- BaCe2CoN4 (Cmcm): DFT-HSE06 computed band gap 1.49 eV